Crystal  Space group  System  Functional  Remark  Result
SrMgZn2Ga2  C2/m  -  DFT (LDA)  -  average DOS within approximately ±0.4 eV of the Fermi level 0.399 states/eV per atom
Y6NiBr10  P-1  -  MACE-MPA-0 (machine-learned potential)  -  volume per atom 33 Å³ per atom
Cd3Zn3SeTe5  P3m1  neutral vacant Te site (site 4 of 5), 36-atom supercell  DFT (LDA)  -  theoretical widest gap in the density of states around E_F 0.273 eV; theoretical ε(lowest unoccupied) − ε(highest occupied) 0.273 eV
Ba2CN2I2  C2/m  (010) slab, slab thickness = 7.1 Å  vdW-DF2  -  theoretical direct band gap 2.680 eV
ZrSSe  Pmn21  2D sheet, layer count 5  r2SCAN+D3(BJ)  -  m_e* 0.71 m₀
SrPdAs  P63/mmc  (11-20) slab, slab thickness = 6.4 Å  DFT-PBEsol  -  E_vac − E_F 3.6 eV
ZrTa2NbN4  P-6m2  (11-20) surface, 6.0 Å film  DFT-r2SCAN  -  nearest-neighbor distance averaged over all atoms 2.073 angstrom; slab thickness d between the centres of the outermost atoms 4.637 angstrom; shortest interatomic distance 1.985 angstrom
Sr3Mn2NiO9  P-3m1  -  DFT-r2SCAN  -  electron spin polarization in an energy window around E_F 26.06 %; highest spin magnetic moment among all atomic sites 2.646 Bohr magnetons
MgIrGe  P-62m  -  DFT-PBEsol  -  average DOS within approximately ±0.4 eV of the Fermi level 0.334 states/eV per atom
Fr4RbBr5  Immm  (010) slab, slab thickness = 3.6 Å  sX-LDA  -  theoretical electronic band gap 4.6 eV
MgGa2  -  (0001) slab, t ≈ 10 Å, outermost Ga atoms replaced with Sn  DFT-PBEsol  doubtful  E_vac − E_F 4.5 eV
ordered Hg0.6Zn0.4Se0.2Te0.8  Imm2  neutral Se-on-Te antisite (site 4 of 4), vs. pure elements, 30 atoms/cell  DFT-PBEsol  -  energy of formation -0.2 eV